| formula | system | functional | remark | singlet energy relative to the triplet (without ZPE) [eV] |
|---|---|---|---|---|
| gaseous Nb(NtBu)(OH) | name: (tert-butylimido)(hydroxo)niobium | ωB97M-V//ωB97X-D3(BJ) | the singlet is spin-contaminated, so the true gap may differ much; a ground state's spin is unsure | 0.11 |